When the reaction Ru(tmm)* + O* → Ru* + CH2C(CH2)CH2O* on Ru(0001) (tmm: trimethylenemethane) is calculated with r²SCAN+rVV10//rev-vdW-DF2 (remark: this method puts whole depositions too far uphill), the reaction energy relative to isolated adsorbed species, without coadsorbate interactions is 1.03 eV.

When the reaction NH₂* + O* → NH* + OH* on the Ni/Si-terminated NiSi(111) surface is calculated with RPBE//rev-vdW-DF2 (remark: not checked against measurements), the reaction energy relative to isolated adsorbed species, without coadsorbate interactions is 0.29 eV.

When the reaction Rh(C2H4)2(Cp)* + H* → Rh(C2H4)2* + CpH* on Rh(211) is calculated with RPBE//rev-vdW-DF2 (remark: this method puts whole depositions too far uphill; a pose with a barely broken bond is lower), the reaction energy relative to isolated adsorbed species, without coadsorbate interactions is -1.87 eV.

We ran RPBE//r²SCAN+rVV10 on the reaction CH3* + H* → CH4(g) (recombinative desorption) at the two atoms of one dimer (Si-CH3 and Si-H) on otherwise H-passivated Si(001)-2×1 surface (2.36 nm² surface cell) (remark: not checked against measurements) and found that its ΔE_rxn (separated products) is 1.46 eV, its E_rxn, adsorbed final state, no desorption is 1.54 eV and its desorption energy of the gas-phase product is -0.09 eV.

We ran ωB97M-V//r²SCAN+rVV10 on the reaction [C4H9O3P]H* + MoO2Cl2 → [C4H9O3P]MoO2Cl* + HCl at a full inhibitor layer of butylphosphonic acid (bound by BuPO3H2 + OH* → PC4H10O3* + H2O; 3.4 per nm²) on amorphous SiO₂ with 4.1 OH/nm² (1.45 nm² supercell) (remark: not checked against measurements; a chelated product may be lower; one patch of a glass that a learned potential made; the slab has a lower form) and found that its reaction energy from the separated reactants to the adsorbed products is -0.69 eV and its ΔEr for non-interacting reactants going to non-interacting products is -0.53 eV.

When the reaction Ru(EtCp)2 → Ru(EtCp)* + EtCp* (Ru(EtCp)2 = bis(ethylcyclopentadienyl)ruthenium) at a full inhibitor layer of 3-hexyne (bound by hexyne → C6H9* + ½ H2; 3.3 per nm²), less one molecule per cell, on Mo(110) (clean surface) (1.54 nm² supercell) is calculated with r²SCAN+rVV10 (remark: not checked against measurements; a spectator ligand has slipped on or left its metal; the inhibitors move aside, over an unknown barrier), the reaction energy from the separated reactants to the adsorbed products is 0.73 eV.

When the reaction O-H* + Ru(EtCp)(dmpd) → O-Ru(EtCp)* + Hdmpd (Ru(EtCp)(dmpd) = (2,4-dimethylpentadienyl)(ethylcyclopentadienyl)ruthenium) on Cu native-oxide surrogate, Cu₂O(100) with 5.6 bridging OH per square nanometer (1.43 nm² supercell) is calculated with rev-vdW-DF2//r²SCAN+rVV10 (remark: not checked against measurements), the reaction energy from the separated reactants to the adsorbed products is -0.17 eV, the ΔEr for non-interacting reactants going to non-interacting products is 0.58 eV and the E_des of the gaseous product is 0.75 eV.

When the reaction EtOH → OEt* + H* (by O-H scission, with the H going to the surface's N; EtOH = ethanol) on bare (100) face of TiN (1.16 nm² supercell) is calculated with RPBE//r²SCAN+rVV10 (remark: not checked against measurements), the reaction energy from the separated reactants to the adsorbed products is 0.14 eV.

When the reaction Si-C + NH3 → Si-NH2 + H-C of one molecule with one Si-C bond in Si₄₂C₁₀O₆₄ model of amorphous silicon oxycarbide containing 9 at.% carbon and no hydrogen (for a single site chosen for its low-energy transition state, bond length 1.94 Å, the Si under attack bound to 3 O and 1 C and the departing C to 4 Si, Si–C–Si angles to the bond 106°, 110° and 114°) is calculated with r²SCAN on r²SCAN+rVV10 geometries (remark: the same calculation in r2SCAN+rVV10 missed its lab check on reaction energies; the glass is a bond-switching model), the E(product) − E(empty glass) − E(free molecule) is -0.54 eV.

When Pt–CH₂ bond cleavage in adsorbed Pt(CH₂) to give adsorbed fragments on Si-terminated PtSi(011) (lattice constants b < a < c) is calculated with RPBE//rev-vdW-DF2 (remark: this method puts whole depositions too far uphill), the reaction energy relative to isolated adsorbed species, without coadsorbate interactions is 0.37 eV.

We ran optB88-vdW//rev-vdW-DF2 on Ir(CO)₄* dissociation into Ir(CO)₃* and CO* on Ir(111) (remark: this method puts whole depositions too far uphill; a ligand is bound by another atom than usual) and found that its reaction energy relative to isolated adsorbed species, without coadsorbate interactions is -0.77 eV.

We ran rev-vdW-DF2//r²SCAN+rVV10 on the reaction HfCp(NMe2)3 → C11H22HfN3* + H* (by C-H scission; HfCp(NMe2)3 = (cyclopentadienyl)tris(dimethylamido)hafnium) at a full inhibitor layer of pyridine (bound by pyridine → C5H4N* + ½ H2; 4.7 per nm²), less one molecule per cell, on Cu(111) (clean surface) (1.48 nm² supercell) (remark: not checked against measurements; a product has no bond to the surface, and might desorb) and found that its reaction energy from the separated reactants to the adsorbed products is 0.55 eV.

When NH₃* + Cl* → NH₂* + HCl* on the Si-terminated IrSi(011) surface (b < a < c) is calculated with RPBE//rev-vdW-DF2 (remark: not checked against measurements), the reaction energy relative to isolated adsorbed species, without coadsorbate interactions is 1.33 eV.

When the reaction Si(nBu)(OH)3 → Si(nBu)(OH)2* + OH* (Si(nBu)(OH)3 = butyltrihydroxysilane) on amorphous HfO₂ with 6.7 OH/nm² (1.19 nm² supercell) is calculated with optB88-vdW//r²SCAN+rVV10 (remark: not checked against measurements; one patch of a glass that a learned potential made; other bonds change too), the reaction energy from the separated reactants to the adsorbed products is -1.14 eV.

When the reaction [C4H12NSi]* + Mo(MeCp)(CO)2(NO) → [C4H12NSi]Mo(MeCp)(CO)(NO)* + CO (Mo(MeCp)(CO)2(NO) = dicarbonyl(methylcyclopentadienyl)(nitrosyl)molybdenum) at a full inhibitor layer of bis(dimethylamino)dimethylsilane (bound by SiMe2(NMe2)2 + H* → SiC4H12N* + C2H7N; 1.8 per nm²) on amorphous Al₂O₃ with 7.2 OH/nm² (1.11 nm² supercell) is calculated with HSE06-D3(BJ)//r²SCAN+rVV10 (remark: not checked against measurements; one patch of a glass that a learned potential made; the slab has a lower form), the reaction energy from the separated reactants to the adsorbed products is 0.74 eV and the ΔEr for non-interacting reactants going to non-interacting products is 0.92 eV.

We ran optB88-vdW//rev-vdW-DF2 on splitting of chemisorbed CH₃O into adsorbed HCHO and a hydrogen adatom on Al-terminated θ-CuAl₂(001) (remark: not checked against measurements) and found that its reaction energy relative to isolated adsorbed species, without coadsorbate interactions is 0.07 eV.

When the ligand transfer F* + Si(CH3)4 → CH3* + SiF(CH3)3, which hands CH3 to a top Al atom (originally bonded to 4 F and 2 O) on amorphous-state AlOF (1.39 nm² surface cell) is calculated with HSE06-D3(BJ)//r²SCAN+rVV10 (remark: not checked against measurements; one site of one small amorphous model; the ligand ends on another atom; the starting site has a lower form), the energy change of reaction, separated reactants to products after desorption is 0.58 eV and the desorption energy of the volatile product is 0.17 eV.

We ran ωB97M-V//r²SCAN+rVV10 on the reaction [C2H3O2]* + Ru(dmbd)(CO)3 → [C2H3O2]Ru(dmbd)(CO)2* + CO (Ru(dmbd)(CO)3 = tricarbonyl(2,3-dimethylbutadiene)ruthenium) at a full inhibitor layer of acetic acid (bound by AcOH + NH2* → C2H3O2* + NH3; 4.3 per nm²) on amorphous Si₃N₄ with surface densities of 4.3 NH₂ and 4.3 NH per nm² (1.16 nm² supercell) (remark: not checked against measurements; a spectator ligand has slipped on or left its metal; its edge-sharing tetrahedra may be unusually reactive; one patch of a glass that a learned potential made; the slab has a lower form) and found that its ΔEr for non-interacting reactants going to non-interacting products is 1.06 eV.

When the reaction CH3C* → CH3* + C* on Ni-terminated δ-Ni2Si(100) (axes b < a < c) is calculated with RPBE//rev-vdW-DF2 (remark: not checked against measurements), the reaction energy relative to isolated adsorbed species, without coadsorbate interactions is 0.73 eV.

When SiI₃N(CH₃)₂(ads) → SiI₂N(CH₃)₂(ads) + I(ads) on Si-terminated tetragonal MoSi₂(112) is calculated with rev-vdW-DF2 (remark: not checked against measurements), the reaction energy relative to isolated adsorbed species, without coadsorbate interactions is -1.68 eV.

We ran RPBE//r²SCAN+rVV10 on the etch step *CoCl2 + *Cl → CoCl3(g) (the Co is an adatom, and takes Cl from the terrace) on Co(0001) with 7.1 Cl per nm² on its terrace (0.84 nm² cell) (remark: not checked against measurements) and found that its energy of reaction to the adsorbed products, desorption energy not included is -0.03 eV and its energy change to the adsorbed product in its lowest-energy binding mode found is -0.67 eV.

We ran r²SCAN+rVV10 on the reaction O-H* + MoCl5 → O-MoCl4* + HCl at a full inhibitor layer of acetylacetone (enol) (bound by Hacac + OH* → C5H7O2* + H2O; 3.0 per nm²) on hydroxylated monoclinic ZrO₂(1̄11) with 4.5 bridging OH nm⁻² (1.33 nm² supercell) (remark: not checked against measurements) and found that its ΔEr for non-interacting reactants going to non-interacting products is 0.08 eV.

When the reaction SiCl2N(CH3)2* → N(CH3)2* + SiCl2* on Si/Ti-terminated C54-TiSi2(131) (axes a < b < c) is calculated with RPBE//rev-vdW-DF2 (remark: not checked against measurements), the reaction energy relative to isolated adsorbed species, without coadsorbate interactions is -0.62 eV.